Q: What does DFT-PBE give for NaLaAl2As2 in Pm?
A: The average nearest-neighbor distance at the 5-coordinate Na site is 2.899 Å.